{"compound": "Al substituting for Sc at the asymmetric 35.4° grain boundary (1 -4 1)/(-11 -4 5) (Σ27) in L12 Al3Sc", "system": "lowest arrangement found, 0.94 antisite atoms per nm²", "method": "DFT (PBEsol)", "remark": "not checked against measurements", "segregation energy from a substitutional site in bulk Al3Sc (negative if bound) (mean per antisite atom) [eV]": -1.75}